Simulation summary

W on Hf's site near the interface of monoclinic HfO2(001) on amorphous SiO2, 1.1 Å into monoclinic HfO2 from interface 2, site bonded to 7 O; HSE (remark: one site in one model; this method missed its lab check); E_t − E_V (+2/+1, m-HfO2) 3.10 eV; (+2/+1) defect level below E_C of monoclinic HfO2 2.58 eV; thermodynamic charge-state transition energy (+2/+1) measured from the valence band top of amorphous SiO2 3.71 eV; energy from the +2/+1 transition level up to the amorphous SiO2 CBM 3.76 eV; E_t − E_V (+1/0, m-HfO2) 3.76 eV; (+1/0) defect level below E_C of monoclinic HfO2 1.93 eV